Simulation summary

r2SCAN+rVV10 gives monoclinic CeAsO3 (P2_1/c) a bulk modulus B0 of 100 GPa.

r2SCAN predicts that hexagonal BaPd6Ga4 (P-6m2) has a bulk modulus B0 of 121 GPa.

r2SCAN gives InGaSe3 (P61) a bulk modulus B0 of 29 GPa.

r2SCAN predicts that Li4Cr3Ti3V2O16 (Cm) has a bulk modulus B0 of 155 GPa.

r2SCAN gives hexagonal Sr2NiGe3 (P6/mmm) a bulk modulus B0 of 60 GPa.

r2SCAN+rVV10 predicts that tetragonal Y2BiO2 (I4/mmm) has a bulk modulus B0 of 79 GPa.

r2SCAN gives LaIn2 (Imma) a bulk modulus B0 of 57 GPa.

r2SCAN predicts that hexagonal Mg9Si5 (P6_3/m) has a bulk modulus B0 of 62 GPa.